Simulation summary

The band of the bend of OH bonded to Si (the lower in wavenumber of 2 such; 2 modes per cell) at the reacting site after the step O-H* + SiMe3(OMe) → O-SiMe2(OMe)* + CH4 on amorphous SiO2 slab bearing 4.1 OH per square nanometer of surface (1.5 nm² supercell) was studied in PBEsol (remark: not checked against measurements; one small patch, and a learned potential made the glass; the product may have lower forms; rough, from few k-points), where its in-plane IR intensity per cell (x + y) equals 21 km/mol.